r²SCAN predicts that C4NbSi3 in R3m has a formation energy of -0.13 eV/atom.
HSE06 predicts that GaInSb2 in Pmm2 has a formation energy of 0.04 eV/atom.
PBEsol predicts that BaNa2P2 in I4/mmm has a formation energy of -0.62 eV/atom.
r²SCAN predicts that B2NP in R3m has a formation energy of -0.37 eV/atom.
HSE06+D3(BJ) predicts that ZrSnS4 in P2/m has a formation energy of -1.18 eV/atom.
N12 gives Ge3Pb4Sn3 in R3m a formation energy of 0.26 eV/atom.
PBEsol predicts that CGaNb2 in R-3m has a formation energy of -0.54 eV/atom.
PET-MAD-S 1.6 (machine-learned potential) gives Cd2Se2TeZn in P3m1 a formation energy of -0.72 eV/atom.
HSE06 gives CdHgSe4Zn2 in P-42m a formation energy of -0.69 eV/atom.
MACE-MPA-0 (machine-learned potential) predicts that Br4K2NaTl in Cmmm has a formation energy of -1.61 eV/atom.
LAK gives ZrInSi2 in P4/mmm a formation energy of 0.07 eV/atom.
HSE06 predicts that V4Mn2Ir5Ru in I4/mmm (remark: doubtful: it relaxed to a cell whose proportions differ from the given one's by over 8%) has a formation energy of -0.51 eV/atom.
PET-OMAD-S (machine-learned potential) predicts that C2GeSi2 in R-3m has a formation energy of 0.81 eV/atom.
HSE06 predicts that GePb3Te8 in P422 has a formation energy of -0.16 eV/atom.
PBEsol gives Cd2MgS4Zn in P-42m a formation energy of -0.87 eV/atom.
WC gives Ba3Sr in Fm-3m a formation energy of -0.01 eV/atom.
PET-OMat-S (machine-learned potential) predicts that CaAu2Al in P63/mmc has a formation energy of -0.67 eV/atom.
rev-vdW-DF2 predicts that Nb3Te2 in I4/mmm has a formation energy of -0.29 eV/atom.
HSE06 predicts that Ca2CdSi in Fm-3m has a formation energy of -0.33 eV/atom.
LDA gives AsCuGeTe in R3m a formation energy of -0.01 eV/atom.
PBEsol predicts that Al6CoIr2NbTi2 in Amm2 has a formation energy of -0.60 eV/atom.
PBEsol predicts that Ag3Co3O4 in R-3m (remark: not the ground state; doubtful) has a formation energy of -0.03 eV/atom.
rev-vdW-DF2 gives AgInSTe in I212121 a formation energy of -0.38 eV/atom.
r²SCAN predicts that CHfN2Nb3 in Imm2 has a formation energy of -1.11 eV/atom.
PBEsol predicts that KLiGeCl6 in F-43m has a formation energy of -1.29 eV/atom.
PBEsol gives Co5In3 in Im-3m a formation energy of 0.21 eV/atom.
LDA predicts that C3PtSi3Sn in Pm (remark: doubtful: it includes the strain energy of another functional's geometry) has a formation energy of 0.19 eV/atom.
r²SCAN gives Ag3AuP2Sb2Sr4 in Imm2 a formation energy of -0.88 eV/atom.
SCAN+rVV10 predicts that CHf3N3Zr in Immm (remark: doubtful: it includes the strain energy of another functional's geometry) has a formation energy of -1.84 eV/atom.
SCAN predicts that AlCa3Mg2 in P4/mmm (remark: doubtful: it includes the strain energy of another functional's geometry) has a formation energy of -0.11 eV/atom.
optB88-vdW gives La3P3SeSr3Te2 in Cm (remark: doubtful: it includes the strain energy of another functional's geometry) a formation energy of -1.79 eV/atom.
PBEsol gives Hg3S2Te4Zn3 in P3m1 a formation energy of -0.27 eV/atom.